Calculated properties

HSE06@PBE gives a sheet of SnCdSSe (R3m) (2 layers) (remark: doubtful) a CBM depth below vacuum of 4.32 eV. PBE predicts that the (010) surface of ZrHfO4 (P21/m) (6.9 Å film) has a CBM depth below vacuum of 2.40 eV.